Simulation summary

harmonic transition-state theory on r²SCAN+rVV10//rev-vdW-DF2 gives SiN_ads → N_ads + Si_ads on the (110) surface of molybdenum (remark: the same calculation in rev-vdW-DF2 missed its lab check on barriers) a log10 of the forward rate constant in s⁻¹ (200 °C) of 9.8, a log10 of the forward rate constant in s⁻¹ (300 °C) of 10.3, a log10 of the forward rate constant in s⁻¹ (400 °C) of 10.7 and a log10 of the backward rate constant in s⁻¹ (300 °C, per site at unit coverages) of 5.6. harmonic transition-state theory on rev-vdW-DF2 gives HCHO* → CH2* + O* on EtCp-precovered Ru(0001) (1.9 EtCp/nm²) (1.59 nm² cell) (remark: this method missed its lab check on clean surfaces' barriers) a log10 of the forward rate constant in s⁻¹ (200 °C) of 4.1, a log10 of the forward rate constant in s⁻¹ (300 °C) of 5.7, a log10 of the forward rate constant in s⁻¹ (400 °C) of 6.9 and a log10 of the backward rate constant in s⁻¹ (300 °C, per site at unit coverages) of -4.2. harmonic transition-state theory on RPBE//rev-vdW-DF2 gives CHCHCHCHCHCO* → CCHCHCHCHCO* + H* on Rh(111) a log10 of the forward rate constant in s⁻¹ (200 °C) of 10.2, a log10 of the forward rate constant in s⁻¹ (300 °C) of 10.8, a log10 of the forward rate constant in s⁻¹ (400 °C) of 11.1 and a log10 of the backward rate constant in s⁻¹ (300 °C, per site at unit coverages) of 8.1.